First-principles data

triclinic BaZrNbSe5 (space group #2)
functional: PET-OMat, harmonic, on a structure that the potential relaxed and DFT didn't
lowest Γ-point optical phonon frequency from a machine-learned potential (negative if imaginary): 14 1/cm
highest Γ-point phonon frequency without LO-TO splitting (machine-learning potential): 328 1/cm
phonon ω_min over cell-doubling q (ML potential, < 0 if imaginary): -2 1/cm
upper limit of the phonon spectrum predicted by an ML potential: 328 1/cm

orthorhombic Yb2MoN4 (space group #62)
functional: DFT (r2SCAN)
formation energy: -1.18 eV atom⁻¹

Rb2NiO3 (space group Cmcm)
functional: DFT (r2SCAN)
magnetization M: 0.00 μB per atom

tetragonal LiV3O4 (space group #91)
functional: r2SCAN+U
highest magnetic moment on any atom: 2.09 Bohr magnetons
saturation magnetisation μ_0M_s: 0.00 T
energy gain of the FM state over the most stable alternative spin configuration: -220 meV per magnetic atom